DFT results

Crystal & Space group & Case & Functional & Frequency below which heat is carried (50%) [cm-1] & Frequency below which heat is carried (90%) [cm-1] \\
\hline
K2B2Se7 & C2/c & at 600 K & r2SCAN+rVV10 & 24 & 93 \\